DFT results

According to HSEsol, a two-dimensional (2D) nanosheet of rhombohedral BiSbSeTe₂ (No. 160) (number of layers: 2) (remark: doubtful) has an ionization potential of 5.10 eV.
At the PBEsol level, the (010) orthorhombic CdHgZnTe₃ surface (No. 44) (t_film = 6.7 Å) shows an ionization potential of 5.05 eV.
At the r2SCAN+D4 level, a two-dimensional (2D) nanosheet of epsilon-gallium telluride (No. 187) (number of layers: 2) (remark: doubtful) shows an ionization potential of 5.03 eV. When GaTe (C2/m) is measured, the ionisation energy is 4.95 eV.
According to PBE+D4, the (100) θ-alumina surface (t_film = 17.4 Å) has an ionization potential of 6.82 eV.
According to PBE, the (112̄0) rhombohedral MgCdTe₂ surface (No. 160) (t_film = 4.6 Å) has an ionization potential of 5.68 eV.
At the LDA level, a thin (001)-oriented layer of yttrium nitride (YN) (≈12-Å-thick layer) shows an ionization potential of 3.48 eV.
According to PBEsol, the (110) zinc blende aluminum phosphide surface (t_film = 13.6 Å) has an ionization potential of 5.70 eV.
According to PBEsol, the (100) surface of α-CdSO4 (Pmn21) (6.5 Å film) has an ionization potential of 7.66 eV.
At the PBE level, a sheet of WSSe (P-3m1) (4 layers) shows an ionization potential of 4.36 eV.
At the rSCAN level, the (001) surface of diamond-cubic Ge (Fd-3m) (14.4 Å film, hydrogen-capped) shows an ionization potential of 4.76 eV.
According to PBEsol, a two-dimensional (2D) nanosheet of HfSeS has an ionization potential of 5.84 eV.
According to PBE, the (11-20) surface of Cs2O (R-3m) (4.3 Å film) has an ionization potential of 2.10 eV.
According to rev-vdW-DF2, a two-dimensional (2D) nanosheet of trigonal platinum disulfide (PtS₂) (No. 164) (number of layers: 4) has an ionization potential of 5.70 eV.
At the rSCAN level, a sheet of PbI2 (Cmce) (3 layers) shows an ionization potential of 6.46 eV.
At the optB88-vdW level, a sheet of molysite (FeCl3) (R-3) (1 layer) (remark: not the ground state) shows an ionization potential of 7.34 eV.
At the r2SCAN+D3(BJ) level, a two-dimensional (2D) nanosheet of monoclinic Sn₂SSe₃ (No. 7) (number of layers: 2) (remark: doubtful) shows an ionization potential of 6.33 eV.
According to PBE, the (0001) alpha-quartz silica surface (t_film = 5.5 Å) has an ionization potential of 8.32 eV. As measured, SiO2 (amorphous) has an ionisation energy of 9.4 eV.
According to WC, the (111) vacancy-ordered double perovskite rubidium hexabromostannate surface (t_film = 18.4 Å) has an ionization potential of 6.19 eV.
At the LDA level, the (112̄0) rhombohedral lithium niobate surface (No. 161) (t_film = 7.7 Å) shows an ionization potential of 7.35 eV.
At the PBEsol level, the (0001) surface of InCu3O2 (R-3m) (6.5 Å film) shows an ionization potential of 4.78 eV.
At the PBE+D3 level, a two-dimensional (2D) nanosheet of CdCl2-type cadmium bromide (number of layers: 2) shows an ionization potential of 7.22 eV.
At the RPBE level, a (010) film of InAl2P3 (about 12 Å thick ({110} on the underlying cubic axes), with Sb for the outermost P) shows an ionization potential of 4.47 eV.
At the PBE+D3 level, a two-dimensional (2D) nanosheet of rhombohedral BiSbI₆ (No. 146) (1 ML) shows an ionization potential of 6.20 eV.
According to HSE06, the (001) surface of TiSiO4 (P21) (4.8 Å film) has an ionization potential of 7.17 eV.
At the PBEsol level, Zr_Hf (next to 5 S and 1 Se) in a sheet of Hf₃S₄Se₂ (substitution level 1/9) shows an ionization potential of 5.82 eV.
According to PBEsol, the (112̄0) rhombohedral CdZnO₂ surface (No. 160) (t_film = 6.7 Å) has an ionization potential of 5.80 eV.
At the PBE level, the (001) surface of rutile GeO2 (P42/mnm) (7.3 Å film) shows an ionization potential of 7.05 eV.
At the WC level, the (110) surface of β-Y2Si2O7 (C2/m) (16.1 Å film) shows an ionization potential of 6.36 eV.
According to LDA, Sn_Ga in a sheet of GaTeCl (substitution level 1/12) has an ionization potential of 5.39 eV.
According to HSE06@PBE, the (100) rutile tin dioxide surface (t_film = 11.9 Å) has an ionization potential of 9.33 eV. When SnO2 (P42/mnm) is measured, the ionisation energy is 7.9 eV.
According to PBE, a thin (112̄0)-oriented layer of AlBAs₂ (around 9 Å thick, {110} surface in the parent cubic setting) has an ionization potential of 4.92 eV.
According to HSE06@PBE, a (111)-oriented surface of cubic rubidium hexaiodoplatinate (Rb₂PtI₆) (No. 225) (t_film = 12.9 Å) has an ionization potential of 6.07 eV.